{"formula": "layered hexagonal (held flat) GaN with La on 4.17% of the cation sites", "case": "stress-free, one quasi-random Ga46La2N48 cell", "xc": "r²SCAN+rVV10", "mean Ga charge state from Bader partitioning, positive for electron loss [e]": 1.69, "mean La charge state from Bader partitioning, positive for electron loss [e]": 1.83, "mean N charge state from Bader partitioning, positive for electron loss [e]": -1.70}
{"formula": "Y-doped wurtzite GaN with Y on 8.33% of cation sites", "case": "(0001) film, εxx = εyy = 0%, single SQS cell (Ga44Y4N48)", "xc": "r²SCAN+rVV10", "mean Ga charge state from Bader partitioning, positive for electron loss [e]": 1.65, "mean Y charge state from Bader partitioning, positive for electron loss [e]": 2.00, "mean N charge state from Bader partitioning, positive for electron loss [e]": -1.68}